Computed values

freestanding (111)-oriented nonpolar Pbcn Hf0.5Zr0.5O2 thin film with a thickness of 5 cation layers, hkl for a 4.9 × 5.7 × 5.2 Å cell, Hf/Zr planes alternating, 2 × (O → NH) per face per 48 Å² by LDA on r2SCAN+rVV10 geometries (remark: not checked against measurements; it may have no barrier to the lower form; sensitive to the arrangement of H; only metastable) => magnitude of the difference between its faces' vacuum levels 0.12 eV